- C14H14PtO16 (P-1, No. 2): rVV10 (remark: doubtful) hole effective mass (harmonic mean over directions) 5.048 m0